Calculated properties

When rhombohedral Pd$_3$Sn$_2$S$_2$ (R-3m) is calculated with r²SCAN, the mean atomic volume is 19 Å^3/atom.
We ran LDA on orthorhombic Mo$_2$RuCu (Cmmm) and found that its mean atomic volume is 14 Å^3/atom.
We ran PBEsol on CuRh2Al (Fm-3m) and found that its mean atomic volume is 13 Å^3/atom.
When rhombohedral AuIrS$_2$ (R-3m) ([0001] axis strained uniaxially by -1%) is calculated with HSE06, the mean atomic volume is 19 Å^3/atom.
When ZrTaSn (P4/nmm) is calculated with PBEsol, the mean atomic volume is 21 Å^3/atom.
We ran mBEEF on hexagonal Ti$_4$GaSn (P-6m2) and found that its mean atomic volume is 17 Å^3/atom.
We ran AM05 on tetragonal La$_2$CuZnN (P4/mmm) and found that its mean atomic volume is 20 Å^3/atom.
We ran MACE-MPA-0+D3(BJ) (machine-learned potential) on GaAlSi2O6 (P31m, No. 157) and found that its mean atomic volume is 11 Å^3/atom.
We ran vdW-DF-C09 on rhombohedral In$_5$As$_4$Sb (R3m) and found that its mean atomic volume is 30 Å^3/atom.
We ran MACE-MPA-0 (machine-learned potential) on rhombohedral Ba$_3$Ga$_4$O$_9$ (R-3m) and found that its mean atomic volume is 13 Å^3/atom.
We ran PBEsol on cubic NbSi (Pm-3m) and found that its mean atomic volume is 15 Å^3/atom.
When tetragonal TiZn (P4/nmm) is calculated with HSE06, the mean atomic volume is 16 Å^3/atom.
When tetragonal Rb$_2$KTeH (P4/mmm) ([100] axis strained uniaxially by +1%) is calculated with PBEsol, the mean atomic volume is 33 Å^3/atom.
We ran TM on tetragonal Sc$_4$Ti$_2$MgZnN$_2$ (I4/mmm) and found that its mean atomic volume is 16 Å^3/atom.
We ran HSE06 on orthorhombic BaSr$_2$CaO$_4$ (Cmmm) and found that its mean atomic volume is 17 Å^3/atom.
We ran PET-OMat-S (machine-learned potential) on monoclinic Mg$_2$HgZnSeTe$_3$ (Cm) and found that its mean atomic volume is 32 Å^3/atom.